- BaSrNiVO6 in F-43m: AM05 net spin moment 0.09 Bohr magnetons per atom
- Co3Pt2Ni3 in R3m: r2SCAN net spin moment 1.05 Bohr magnetons per atom
- V₈O₁₅ in P1̄, uniaxially strained by +1.5% along [010]: r2SCAN+D3(BJ) net spin moment 0.43 Bohr magnetons per atom
- C₇H₇Cl₂CuN₇ in P1̄: r2SCAN+D3(BJ) net spin moment 0.04 Bohr magnetons per atom
- FeRuBa₂O₆ in Fm3̄m, uniaxially strained by -0.75% along [111]: PBEsol net spin moment 0.66 Bohr magnetons per atom
- MgMn2C in R3m: PBEsol+SOC net spin moment 1.02 Bohr magnetons per atom
- MnCo2Zn3 in Cmmm, +1% biaxial strain in the (001) plane, other dimensions held: PBEsol net spin moment 0.89 Bohr magnetons per atom
- MnCdTe₂ in R3m: LDA (remark: not the ground state) net spin moment 1.25 Bohr magnetons per atom
- bilayer strontium ruthenate in I4/mmm, +2% (110) biaxial strain, out-of-plane dimension fixed: HSE06 net spin moment 0.34 Bohr magnetons per atom
- AlNiTcTi in F4̄3m, using the TiTcPtAl cell parameters: mTASK net spin moment 0.00 Bohr magnetons per atom
- Cu₄Ni₃Rh in I4/mmm, external pressure of 10 GPa: r2SCAN+rVV10 net spin moment 0.26 Bohr magnetons per atom
- RuNaCs₂C₆N₆ in Fm3̄m: r2SCAN net spin moment 0.06 Bohr magnetons per atom
- AgOsTaO₆ in P312, -1% biaxial strain parallel to (0001): PBEsol net spin moment 0.20 Bohr magnetons per atom
- vanadium monotelluride in Cmcm, +2% biaxial strain parallel to (001): LDA net spin moment 0.00 Bohr magnetons per atom
- TiRbBr₃ in P6₃/mmc, -1.6% biaxial strain parallel to (112̄0): HSE06 (remark: doubtful: the k-mesh, or the interpolation on it, may be too coarse) net spin moment 0.20 Bohr magnetons per atom
- Mn₅WSc₄ in P4/mmm: PBEsol net spin moment 0.51 Bohr magnetons per atom
- Ni₂Co₄Ir in R3m: PBEsol net spin moment 1.13 Bohr magnetons per atom
- C₈H₃₂B₆CrO₂ in P2₁/c: PBEsol (remark: not the ground state; doubtful: the run may have ended in a false, metastable or unconverged electronic or spin state) net spin moment 0.04 Bohr magnetons per atom
- Bi₂PrZn₃ in P3̄m1, +3.6% biaxial strain parallel to (0001): SOGGA net spin moment 0.41 Bohr magnetons per atom
- Ga₄Ru₅Mn in P4/mmm: BEEF-vdW net spin moment 0.21 Bohr magnetons per atom
- Pt₇Mn in Cmmm, -0.75% biaxial strain parallel to (001): r2SCAN net spin moment 0.64 Bohr magnetons per atom
- ZnMn2CrO6 in R3, +1.5% biaxial strain in the (0001) plane: vdW-DF-cx net spin moment 0.40 Bohr magnetons per atom
- Ni₅PtFeMn in Amm2: r2SCAN net spin moment 1.34 Bohr magnetons per atom
- half-Heusler BiPdEr: PBEsol net spin moment 0.89 Bohr magnetons per atom